DFT results

| Crystal | Symmetry | Theory | Optical dielectric constant (real part, 633 nm) | ε″(633 nm) |
|---|---|---|---|---|
| CaY2Te3 | Immm | r²SCAN+rVV10 | 0.91 | 2.0 |
| hexagonal Y₃Pd₂Zn₃ | P-62m | r2SCAN meta-GGA | -6.9 | 12 |
| HfMnNi6 | P4/mmm | r2SCAN meta-GGA | 5.4 | 32 |
| SrRh6Sn3Sb | P-6m2 | r2SCAN meta-GGA | -1.4 | 19 |
| CaSc3S4 | Cmmm | r2SCAN meta-GGA | -2.9 | 1.7 |
| cubic MnPdCuGa | F-43m | r2SCAN meta-GGA | -8.5 | 8.0 |
| YPbSn | Cmcm | r2SCAN meta-GGA | -7.9 | 19 |
| monoclinic La₃Mg₇Ge₄ | C2/m | r2SCAN meta-GGA | 3.0 | 23 |
| tetragonal LaZnAl₃ | I-4m2 | r2SCAN meta-GGA | 0.43 | 27 |
| monoclinic Y₃Ni₂Zn₄ | C2/m | r2SCAN meta-GGA | -9.1 | 14 |
| monoclinic Ba₃AuP | P2₁/m | r²SCAN+rVV10 | 4.4 | 5.7 |
| La2NiRuB2N2 | P-4m2 | r2SCAN meta-GGA | 6.4 | 16 |
| tetragonal La₅PdZn₄ | P4/mmm | r2SCAN meta-GGA | -3.6 | 19 |
| Sc2Ir3Ge | R-3m | r2SCAN meta-GGA | -2.4 | 21 |
| tetragonal BaNiSn₃ | I4mm | r2SCAN meta-GGA | -3.2 | 22 |
| La8As4P3S | R-3m | r²SCAN+rVV10 | 8.2 | 7.9 |
| tetragonal Sr₂Pt₃InSi₄ | P-4m2 | r2SCAN meta-GGA | -4.9 | 11 |
| rhombohedral Sr₃Pt₈Ge | R3m | r2SCAN meta-GGA | 1.6 | 22 |
| monoclinic Ge₂TeSe | Pm | r²SCAN+rVV10 | 5.4 | 41 |
| tetragonal Y₂RuIn | P4/mmm | r2SCAN meta-GGA | 0.98 | 18 |
| orthorhombic NiPd₂S₂ | Ibam | r2SCAN meta-GGA | -2.9 | 20 |
| La2CuZnSi2 | P-6m2 | r2SCAN meta-GGA | 3.6 | 18 |
| tetragonal MgTi₂Ga₂ | P4/mbm | r2SCAN meta-GGA | -0.36 | 17 |
| orthorhombic NbW₃Mo₈ | Cmmm | r2SCAN meta-GGA | -0.28 | 31 |
| hexagonal Y₃GaN₂ | P6₃/mmc | r2SCAN meta-GGA | -3.0 | 10 |
| orthorhombic PdSc₆S₄ | Cmcm | r2SCAN meta-GGA | -5.2 | 10 |
| RhAu2In2Bi2 | C2/m | r2SCAN meta-GGA | -4.5 | 25 |
| CaZn2Sn2 | C2/m | r2SCAN meta-GGA | 0.85 | 35 |
| Ti3TaAl2 | P-3m1 | r2SCAN meta-GGA | 3.9 | 25 |
| tetragonal ScAuIn₂ | P4/mmm | r2SCAN meta-GGA | -4.3 | 25 |
| CuScTiS4 | Imma | r2SCAN meta-GGA | 7.4 | 12 |
| CaYMgZn | P4mm | r2SCAN meta-GGA | -4.1 | 12 |